{"formula": "TiTe4", "sg": "P4/mcc", "xc": "vdW-DF-cx", "volume [Å³ per atom]": 29.1}